{"formula": "α-cristobalite SiO2(101) with 4.9 F per nm², further modified by adding HF (0.6 per nm²)", "case": "recoil ejection of H from the surface, primary knock-on atom H in the topmost position, 1 H–O bond to the slab, directed along the normal toward vacuum, 1.63 nm² cell, 0 K", "xc": "r2SCAN molecular dynamics", "remark": "not checked against measurements; from the kinematics of one elastic head-on hit from behind, so not a sputtering threshold", "kinematic minimum of the He ion energy for producing the threshold recoil [eV]": 9.97, "kinematic minimum of the Ne ion energy for producing the threshold recoil [eV]": 35.4, "kinematic minimum of the Ar ion energy for producing the threshold recoil [eV]": 66.7, "kinematic minimum of the Kr ion energy for producing the threshold recoil [eV]": 136, "kinematic minimum of the Xe ion energy for producing the threshold recoil [eV]": 212, "min. e-beam energy for threshold recoil [keV]": 2.94}
{"formula": "OH⁻-mediated Si–Si scission of SiH3-SiH3 (a cluster representing silicon) in aqueous medium", "case": "1 M etchant, 2 more waters treated explicitly, associative channel", "xc": "ωB97M-V/C-PCM//B3LYP-D4", "remark": "this method missed its lab check", "ΔG‡ at 25 °C (maximum rise in G from the reactants or any prior minimum) [kJ mol⁻¹]": 34.6, "log10 k (Eyring, per bond, k in s⁻¹, 25 °C, 1 M etchant)": 6.7}
{"formula": "a single Ti adatom at a B step (with a triangular microfacet) of Al(111)", "xc": "transition-state theory on r2SCAN+rVV10", "remark": "this method missed its lab check on barriers; the adatom is metastable, as it's lower once it enters or rearranges the surface; functionals disagree on its spin; the prefactor is assumed, and may be tenfold off; only a scale, as the barrier is under 3 kT", "single-path rate of adatom descent at the step via atomic exchange at 25 °C [s⁻¹]": 9.7e+11, "single-path rate of adatom descent at the step via atomic exchange at 100 °C [s⁻¹]": 1.2e+12, "single-path rate of adatom descent at the step via atomic exchange at 250 °C [s⁻¹]": 1.5e+12, "single-path rate of adatom descent at the step via atomic exchange at 400 °C [s⁻¹]": 1.8e+12}
{"formula": "amorphous InGaZnO4 with a low mass density of 4.75 g cm⁻³", "case": "O atom (bonded to 2 In, 1 Ga and 1 Zn; 3.37 Å from the defect) at an O vacancy with one H 4.3 Å away (charge +1; as H on metal; the missing O was bonded to 2 In and 1 Ga; the metals nearest to the vacant site are Ga at 1.9 Å, In at 2.4 Å, In at 2.9 Å, Zn at 3.3 Å and Zn at 4.0 Å)", "xc": "LAK on r2SCAN geometries", "remark": "such values missed their lab check; a learned potential made the glass; the sign means little, as η is near 1", "NQCC C_Q for ¹⁷O [MHz]": 0.70}
{"formula": "clean (111) surface of copper", "case": "Al atom (in C4H10AlO; bonded to O and C, and to 3 Cu of the surface) of the adsorbed product of the step AlMe2(OiPr) → AlMe(OiPr)* + Me*, adsorption density 1.14 nm⁻²", "xc": "r2SCAN+rVV10", "remark": "the product may have lower forms", "Al-O bond distance [Å]": 1.77, "Al-C bond distance [Å]": 1.95, "distance from Al to the nearest surface Cu atom [Å]": 2.43, "longest Al–Cu bond length to the surface [Å]": 2.92, "vertical offset Δz from the highest non-H atom of the pre-adsorption surface [Å]": 2.0}
{"formula": "molybdenum", "sg": "Im-3m", "case": "Bi impurity on the (110) surface, (5 4 -1) vicinal without reconstruction, 11.5 Å wide terraces separated by steps running along [1-11], Bi–Bi spacing 8.1 Å parallel to the steps", "xc": "r2SCAN+rVV10 on rescaled PBEsol geometries", "remark": "this method missed its lab check", "E_terrace − E_step (total energies at the most stable site of each kind, positive if the step is preferred) [eV]": 0.59, "change in step formation energy per unit length when Bi moves from a terrace site to a step site [meV/Å]": -72, "log₁₀(θ_step/θ_terrace) for the most favorable step and terrace sites in the dilute Boltzmann limit at 25 °C": 10.0, "log₁₀(θ_step/θ_terrace) for the most favorable step and terrace sites in the dilute Boltzmann limit at 200 °C": 6.3, "log₁₀(θ_step/θ_terrace) for the most favorable step and terrace sites in the dilute Boltzmann limit at 400 °C": 4.4}
{"formula": "IrAl", "sg": "Pm-3m", "case": "vacancy-assisted Cr migration, Ir-site substitutional–vacancy pair, vacancy also on the Ir site", "xc": "RPBE on r2SCAN geometries", "remark": "the same calculation in r2SCAN missed its lab check; an upper bound", "extrinsic diffusion activation energy (fixed vacancy concentration) [eV]": 4.47}
{"formula": "N_O point defect close to the interface of amorphous Al2O3 on amorphous InGaZnO4", "case": "interface 2, depth 5.2 Å into a-Al2O3, 3 aluminum neighbors", "xc": "HSE06 hybrid DFT", "remark": "one site in one model", "net spin polarization N↑ − N↓ in charge state -1 [μB]": 0.00, "distance from the N atom to its nearest bonded neighbor, Al, in the -1 charge state [Å]": 1.795, "IAO partial charge on N (charge state -1) [e]": -1.15}
{"formula": "titanium trialuminide", "sg": "I4/mmm", "case": "vacancy-assisted Cr migration, Cr substituting for Al together with an Al vacancy as the initial state, whose lowest-energy solute-vacancy complex places Cr on an Ti site", "xc": "optB86b-vdW on r2SCAN geometries", "remark": "not checked against measurements; an upper bound; activation energies built on it missed their lab check", "Em in the (001) plane [eV]": 1.10, "upper bound on the migration barrier for three-dimensional diffusion [eV]": 1.37, "E_saddle,max (solute hops) − E_min (solute–vacancy pair) [eV]": 0.85}
{"formula": "reaction Pt(CH3)3(Cp)* → Pt(cyclo[CCHCHCHCH])(CH3)3* + H* on Si-terminated PtSi(011) (axes b < a < c) precovered with 3.8 N(CH3)2 per nm²", "case": "lateral cell area: 1.58 nm²", "xc": "harmonic transition-state theory on r2SCAN+rVV10//rev-vdW-DF2", "remark": "the same calculation in rev-vdW-DF2 missed its lab check on clean surfaces' barriers; may be too fast, as any rise to the separated fragments isn't counted", "log10 of the rate constant of the forward reaction in s⁻¹ at 200 °C": 4.5, "log10 of the rate constant of the forward reaction in s⁻¹ at 300 °C": 5.8, "log10 of the rate constant of the forward reaction in s⁻¹ at 400 °C": 6.7, "log₁₀ of the reaction probability per gas-surface collision at 300 °C, without blocking by the layer": -7.6}
{"formula": "reaction Al(iPr-amd)(C2H5)2* → Al(C2H5)2* + iPr-amd* on Al/Cu-terminated η2-CuAl(001) (axes b < c < a)", "case": "iPr-amd: N,N'-diisopropylacetamidinate", "xc": "harmonic transition-state theory on RPBE//rev-vdW-DF2", "300 °C reverse rate constant per site at unit coverages, log10(k/s⁻¹)": 0.0, "log₁₀ of the surface reaction probability per collision from the gas phase at 300 °C": -21.1}
{"formula": "interface-adjacent O interstitial in the Al2O3/GaN(0001) heterostructure", "case": "3.2 Å into the GaN from interface 1, the Ga face, (0001), of GaN against Al2O3, bonded to 4 Ga at charge +2, bonded to 2 Ga + 1 N at charge 0", "xc": "TASK", "remark": "one site in one model; includes a wider rearrangement of the stack; the defect moves or rebonds away from this site; the same calculation in HSE06 missed its lab check", "trap energy ET − EV for the +2/0 transition, with respect to the GaN valence band [eV]": 0.77}
{"formula": "two-layer H-MoSTe on MoSe2 heterostructure in the AbA BcB stacking, with Te-Mo-S sequence from the bottom in the top layer", "case": "bottom-up stacking notation, uppercase anions, strained into a commensurate 1×1 cell", "xc": "rev-vdW-DF2", "remark": "not checked against measurements", "out-of-plane potential difference (top minus bottom, in vacuum) [mV]": -1342.1, "ω_shear (rigid layers) [cm^-1]": 15.7, "interlayer breathing frequency ωLB in the rigid-layer model [cm^-1]": 28.8}
{"formula": "amorphous oxide with a metal composition of In:Ga:Zn = 4:1:1", "case": "O atom (bonded to 4 In at 2.13 to 2.31 Å), defect-free, melt-quenched sample 6", "xc": "HSE06 on r2SCAN geometries", "remark": "such values missed their lab check; a learned potential made the glass", "NQCC C_Q for ¹⁷O [MHz]": 2.35}
{"formula": "Br adsorbed on clean Nb(110), coverage 3.3 nm⁻²", "case": "removal of one surface atom as Nb(g), A = 0.92 nm² per surface cell", "xc": "RPBE//r2SCAN+rVV10", "remark": "not checked against measurements; an upper bound", "E_removal (easiest site found, any ligands from the surface) [eV]": 7.31}
{"formula": "alpha-alumina", "case": "Ga replacing Al next to N replacing O, charge -1, C1 symmetry, local vibrational mode: the only one", "xc": "r2SCAN meta-GGA", "remark": "its lab check passed, but had no case like this", "harmonic wavenumber ν̃ [cm^-1]": 948, "harmonic frequency ω with nitrogen-15 substituted for the defect's nitrogen-14 atom [cm^-1]": 924}
{"formula": "bare CoSi2(111), ending in a Si-Co-Si trilayer", "case": "surface Si atom (bonded to 3 Co, and to O of the adsorbate; 0.3 Å above the adsorbate-free surface's top heavy atom) beside intact adsorbed RuO4, coverage 0.91 per nm²", "xc": "PBEsol ΔSCF on r2SCAN+rVV10 geometries", "remark": "its lab check passed, but had no case like this; partly dissociated, with a bond stretched by over 18%; may be in another magnetic state; at best metastable, as a reacted form is lower; a bond of the surface opens", "Si 2p3/2 binding energy (referenced to the Fermi level, calibrated to one measured line) [eV]": 99.50, "EB(Si 2p3/2) − EB(substrate Si 2p3/2) [eV]": -0.08}
{"formula": "ordered Hf0.5Zr0.5O2", "sg": "Pc", "case": "Al replacing Zr next to Ti replacing Hf, polar orthorhombic phase, Hf and Zr in alternate (001) planes, charge 0, spin 1/2, about C1 symmetry, nucleus: Zr with 7 O at 2.03 to 2.30 Å, 3.69 Å from the atom with the most spin", "xc": "DD-PBE0 on HSE06 geometries", "remark": "a lower, rearranged state exists; the isotropic part is numerically unsure by about 3 MHz; the isotropic part lacks core polarization", "a_iso(⁹¹Zr) [MHz]": 2.14}
{"formula": "V_O defect in the vicinity of the interface between HfO2/SiO2 and Si0.75Ge0.25(001) coherently strained to Si", "case": "d = 2.8 Å from interface 1 (upper Si0.75Ge0.25(001)/a-SiO2 interface) into amorphous SiO2, coordinated by 2 Si", "xc": "HSE06 hybrid DFT", "remark": "one site in one model; shallow levels aren't counted", "charge state stable throughout the band gap of Si0.75Ge0.25 [e]": 0.00}
{"formula": "amorphous oxide with a metal composition of In:Ga:Zn = 1:4:1", "case": "Ga atom (bonded to 4 O at 1.84 to 1.90 Å), defect-free, melt-quenched sample 6", "xc": "HSE06 on r2SCAN geometries", "remark": "such values missed their lab check; a learned potential made the glass", "⁷¹Ga quadrupole coupling constant (C_Q) [MHz]": -20.2}
{"formula": "m-zirconia", "case": "Ta replacing Zr next to Y replacing Zr, minimum-energy configuration at every charge state", "xc": "HSE06 hybrid DFT", "remark": "its two charges lie on unlike sites or axes; not checked against measurements", "(0/-) thermodynamic transition level above the valence band edge [eV]": 4.79, "∂(ε(0/-1) − E_VBM)/∂P [meV/GPa]": 8, "d[EC − ε(0/-1)]/dP [meV/GPa]": -12}
{"formula": "cleavage of the Si–N bond of the silicon nitride cluster model Si(NH2)3-NH2 by HF in aqueous solution", "case": "1 extra explicit H2O, 1 M etchant, associative mechanism", "xc": "ωB97M-V/C-PCM//B3LYP-D4", "remark": "this method missed its lab check", "Gibbs free energy of the reactant complex relative to the separated reactants at 25 °C [kJ mol⁻¹]": 7.0, "activation free energy from the separated reactants to the first transition state (Si–F bond formation) at 25 °C [kJ mol⁻¹]": 22.2, "relative Gibbs energy of intermediate 1 (adduct, 25 °C, separated reactants = 0) [kJ mol⁻¹]": -43.1, "free energy of intermediate 2 (an adduct) with respect to the isolated reactants at 25 °C [kJ mol⁻¹]": -42.9, "ΔG of TS2 vs. separated reactants (Si–N cleavage, 25 °C) [kJ mol⁻¹]": -29.9, "ΔG(separated reactants → product complex) at 25 °C [kJ mol⁻¹]": -91.6}
{"formula": "Ca_i in a-Si:H ([H] = 10 at.%)", "case": "averaged over the lowest-energy site in each cell", "xc": "r2SCAN meta-GGA", "remark": "not checked against measurements; a learned potential made the glass", "(2+/0) thermodynamic transition level above the valence band edge [eV]": 0.49}
{"formula": "amorphous oxide with a metal composition of In:Ga:Zn = 2:1:3", "case": "O atom (neighbours Zn at 1.99 Å (which has 4 O), In at 2.12 Å (4 O), In at 2.19 Å (6 O), In at 2.29 Å (5 O); 2.43 Å from the defect) at an O vacancy holding one H (charge +1; as H on metal; the missing O was bonded to 4 In; nearest metals In at 2.1 Å, In at 2.2 Å, In at 2.4 Å, In at 2.7 Å and Zn at 3.0 Å)", "xc": "r2SCAN ΔSCF", "remark": "not checked against measurements; a learned potential made the glass; without the cell's charged background, about 0.2 eV higher per unit of positive charge", "O 1s XPS binding energy shift vs. the mean over O atoms in the defect-free film [eV]": 0.38}